[r2SCAN meta-GGA] amorphous InGaZnO4, O atom (bonded to 2 In, 1 Ga and 1 Zn; 3.54 Å from the defect) at an O vacancy holding one H (charge -1; as H on metal; the missing O was bonded to 2 In and 1 Zn; nearest metals In at 2.0 Å, In at 2.1 Å, Zn at 2.4 Å, Ga at 2.8 Å and Ga at 2.9 Å) (remark: not checked against measurements; a learned potential made the glass; metals trap two of the electrons, and in HSE06 such forms are almost never as stable as charge +1; without the cell's charged background, about 0.2 eV higher per unit of positive charge; with the core hole its sign may differ): initial-state O 1s binding-energy shift (relative to its element's mean in the defect-free film) = -0.36 eV, initial-state O 1s binding-energy shift (relative to the same atom without the defect) = -0.03 eV
[r2SCAN meta-GGA] amorphous 4:1:1 indium-gallium-zinc oxide, O atom (bonded to 2 In and 2 Zn; 3.39 Å from the defect) at interstitial H (charge -1; as H on metal; nearest metals Zn at 1.7 Å, In at 2.1 Å, Ga at 2.2 Å, In at 3.2 Å and In at 3.7 Å) (remark: not checked against measurements; a learned potential made the glass; usually not the lowest form at this charge; includes a lasting rearrangement of the glass; without the cell's charged background, about 0.2 eV higher per unit of positive charge; with the core hole its sign may differ): initial-state O 1s binding-energy shift (relative to its element's mean in the defect-free film) = 0.02 eV, initial-state O 1s binding-energy shift (relative to the same atom without the defect) = 0.05 eV
[r2SCAN meta-GGA] amorphous oxide of In and Zn in the atomic ratio 1:1, O atom (bonded to 3 In and 1 Zn; 3.32 Å from the defect) at an O vacancy holding one H (charge +1; as H on metal; the missing O was bonded to 1 In and 3 Zn; nearest metals Zn at 1.9 Å, Zn at 2.0 Å, Zn at 2.2 Å, In at 2.4 Å and Zn at 3.0 Å) (remark: not checked against measurements; a learned potential made the glass; without the cell's charged background, about 0.2 eV higher per unit of positive charge; with the core hole its sign may differ): initial-state O 1s binding-energy shift (relative to its element's mean in the defect-free film) = 0.27 eV, initial-state O 1s binding-energy shift (relative to the same atom without the defect) = 0.10 eV
[r2SCAN meta-GGA] amorphous oxide of In and Zn in the atomic ratio 5:1, O atom (bonded to 3 In; 2.82 Å from the defect) at an O vacancy (charge +2; the missing O was bonded to 3 In; nearest metals In at 2.0 Å, In at 2.3 Å, In at 2.7 Å, In at 3.2 Å and In at 3.3 Å) (remark: not checked against measurements; a learned potential made the glass; without the cell's charged background, about 0.2 eV higher per unit of positive charge; with the core hole its sign may differ): initial-state O 1s binding-energy shift (relative to its element's mean in the defect-free film) = 0.37 eV, initial-state O 1s binding-energy shift (relative to the same atom without the defect) = 0.65 eV
[r2SCAN meta-GGA] amorphous 1:3:2 indium-gallium-zinc oxide, O atom (bonded to 1 In, 1 Ga and 2 Zn; 2.52 Å from the defect) at an O vacancy holding one H (charge -1; as H on metal; the missing O was bonded to 1 In and 2 Ga; nearest metals Ga at 1.5 Å, Ga at 1.7 Å, In at 2.7 Å, Zn at 3.1 Å and In at 3.5 Å) (remark: not checked against measurements; a learned potential made the glass; metals trap two of the electrons, and in HSE06 such forms are almost never as stable as charge +1; without the cell's charged background, about 0.2 eV higher per unit of positive charge; with the core hole its sign may differ): initial-state O 1s binding-energy shift (relative to its element's mean in the defect-free film) = 0.16 eV, initial-state O 1s binding-energy shift (relative to the same atom without the defect) = -0.41 eV
[r2SCAN meta-GGA] non-crystalline Ga2O3, O atom (bonded to 3 Ga; 2.58 Å from the defect) at an O vacancy (charge 0; the missing O was bonded to 3 Ga; nearest metals Ga at 1.4 Å, Ga at 1.5 Å, Ga at 2.3 Å, Ga at 3.2 Å and Ga at 3.6 Å) (remark: not checked against measurements; a learned potential made the glass; with the core hole its sign may differ): initial-state O 1s binding-energy shift (relative to its element's mean in the defect-free film) = 0.13 eV, initial-state O 1s binding-energy shift (relative to the same atom without the defect) = -0.05 eV
[r2SCAN meta-GGA] amorphous oxide of In and Ga in the atomic ratio 1:5, O atom (bonded to 2 In and 1 Ga; 1.67 Å from the defect) at an O vacancy holding two H (charge +2; as one H on metal and a hydroxyl; the missing O was bonded to 1 In and 3 Ga; nearest metals Ga at 1.9 Å, Ga at 2.2 Å, Ga at 2.3 Å, In at 2.5 Å and Ga at 3.6 Å) (remark: not checked against measurements; a learned potential made the glass; without the cell's charged background, about 0.2 eV higher per unit of positive charge; with the core hole its sign may differ): initial-state O 1s binding-energy shift (relative to its element's mean in the defect-free film) = 0.37 eV, initial-state O 1s binding-energy shift (relative to the same atom without the defect) = 0.70 eV
[r2SCAN meta-GGA] amorphous 2:2:1 indium-gallium-zinc oxide, O atom (bonded to 3 Ga; 3.12 Å from the defect) at interstitial H (charge -1; as a hydroxyl; nearest metals Ga at 2.4 Å, Zn at 2.6 Å, Zn at 2.6 Å, In at 2.8 Å and Ga at 2.9 Å) (remark: not checked against measurements; a learned potential made the glass; it may ionize in a larger cell; metals trap two of the electrons, and in HSE06 such forms are almost never as stable as charge +1; without the cell's charged background, about 0.2 eV higher per unit of positive charge; with the core hole its sign may differ): initial-state O 1s binding-energy shift (relative to its element's mean in the defect-free film) = 0.81 eV, initial-state O 1s binding-energy shift (relative to the same atom without the defect) = -0.08 eV
[r2SCAN meta-GGA] amorphous 1:2:1 indium-gallium-zinc oxide, O atom (bonded to 3 Ga; 3.13 Å from the defect) at an O vacancy (charge 0; the missing O was bonded to 2 Ga and 1 Zn; nearest metals Zn at 1.6 Å, Ga at 1.6 Å, Ga at 1.6 Å, Ga at 3.1 Å and Ga at 3.3 Å) (remark: not checked against measurements; a learned potential made the glass; with the core hole its sign may differ): initial-state O 1s binding-energy shift (relative to its element's mean in the defect-free film) = 0.03 eV, initial-state O 1s binding-energy shift (relative to the same atom without the defect) = -0.19 eV
[r2SCAN meta-GGA] amorphous In2O3, O atom (bonded to 3 In; 3.67 Å from the defect) at interstitial H (charge +1; as a hydroxyl; nearest metals In at 2.7 Å, In at 2.7 Å, In at 2.8 Å, In at 3.1 Å and In at 3.3 Å) (remark: not checked against measurements; a learned potential made the glass; includes a lasting rearrangement of the glass; without the cell's charged background, about 0.2 eV higher per unit of positive charge; with the core hole its sign may differ): initial-state O 1s binding-energy shift (relative to its element's mean in the defect-free film) = -0.24 eV, initial-state O 1s binding-energy shift (relative to the same atom without the defect) = -0.47 eV
[r2SCAN meta-GGA] amorphous oxide of In and Zn in the atomic ratio 1:3, O atom (bonded to 2 In and 2 Zn; 2.74 Å from the defect) at an O vacancy holding one H (charge -1; as H on metal; the missing O was bonded to 1 In and 3 Zn; nearest metals In at 1.4 Å, Zn at 1.8 Å, Zn at 2.1 Å, Zn at 2.7 Å and Zn at 3.3 Å) (remark: not checked against measurements; a learned potential made the glass; it may ionize in a larger cell; metals trap two of the electrons, and in HSE06 such forms are almost never as stable as charge +1; without the cell's charged background, about 0.2 eV higher per unit of positive charge; with the core hole its sign may differ): initial-state O 1s binding-energy shift (relative to its element's mean in the defect-free film) = 0.16 eV, initial-state O 1s binding-energy shift (relative to the same atom without the defect) = -0.01 eV
[r2SCAN meta-GGA] amorphous 5:1:3 indium-gallium-zinc oxide, O atom (bonded to 2 In and 2 Zn; 3.94 Å from the defect) at interstitial H (charge +1; as a hydroxyl; nearest metals Zn at 2.2 Å, Ga at 2.4 Å, In at 2.5 Å, In at 2.8 Å and In at 2.9 Å) (remark: not checked against measurements; a learned potential made the glass; without the cell's charged background, about 0.2 eV higher per unit of positive charge; with the core hole its sign may differ): initial-state O 1s binding-energy shift (relative to its element's mean in the defect-free film) = 0.14 eV, initial-state O 1s binding-energy shift (relative to the same atom without the defect) = 0.07 eV
[r2SCAN meta-GGA] amorphous 5:1:6 indium-gallium-zinc oxide, O atom (bonded to 2 In and 2 Zn; 3.23 Å from the defect) at an O vacancy (charge +2; the missing O was bonded to 2 In and 2 Zn; nearest metals In at 2.5 Å, Zn at 2.6 Å, Zn at 2.6 Å, Zn at 2.6 Å and In at 2.7 Å) (remark: not checked against measurements; a learned potential made the glass; without the cell's charged background, about 0.2 eV higher per unit of positive charge; with the core hole its sign may differ): initial-state O 1s binding-energy shift (relative to its element's mean in the defect-free film) = 0.37 eV, initial-state O 1s binding-energy shift (relative to the same atom without the defect) = 0.17 eV
[r2SCAN meta-GGA] amorphous oxide of Ga and Zn in the atomic ratio 1:2, O atom (bonded to 1 Ga and 3 Zn; 3.25 Å from the defect) at an O vacancy (charge +2; the missing O was bonded to 4 Zn; nearest metals Zn at 2.1 Å, Zn at 2.4 Å, Zn at 2.5 Å, Zn at 2.9 Å and Ga at 3.0 Å) (remark: not checked against measurements; a learned potential made the glass; includes a lasting rearrangement of the glass; without the cell's charged background, about 0.2 eV higher per unit of positive charge; with the core hole its sign may differ): initial-state O 1s binding-energy shift (relative to its element's mean in the defect-free film) = -0.11 eV, initial-state O 1s binding-energy shift (relative to the same atom without the defect) = 0.33 eV
[r2SCAN meta-GGA] amorphous 1:1:4 indium-gallium-zinc oxide, O atom (bonded to 1 In, 2 Ga and 1 Zn; 2.70 Å from the defect) at interstitial H (charge -1; as H on metal; nearest metals Zn at 1.7 Å, In at 1.8 Å, Zn at 2.6 Å, Ga at 3.2 Å and Zn at 3.2 Å) (remark: not checked against measurements; a learned potential made the glass; usually not the lowest form at this charge; without the cell's charged background, about 0.2 eV higher per unit of positive charge; with the core hole its sign may differ): initial-state O 1s binding-energy shift (relative to its element's mean in the defect-free film) = 0.20 eV, initial-state O 1s binding-energy shift (relative to the same atom without the defect) = -0.07 eV
[r2SCAN meta-GGA] amorphous 2:1:2 indium-gallium-zinc oxide, O atom (bonded to 2 In and 2 Zn; 2.85 Å from the defect) at an O vacancy holding two H (charge 0; as two H on metals; the missing O was bonded to 2 In, 1 Ga and 1 Zn; nearest metals Zn at 1.9 Å, In at 2.2 Å, Ga at 2.3 Å, In at 2.6 Å and Zn at 3.1 Å) (remark: not checked against measurements; a learned potential made the glass; includes a lasting rearrangement of the glass; with the core hole its sign may differ): initial-state O 1s binding-energy shift (relative to its element's mean in the defect-free film) = -0.27 eV, initial-state O 1s binding-energy shift (relative to the same atom without the defect) = 0.10 eV